First-principles data

When TiMoN (P4/nmm) is calculated with HSE06, the calculated band gap Eg is 0.00 eV.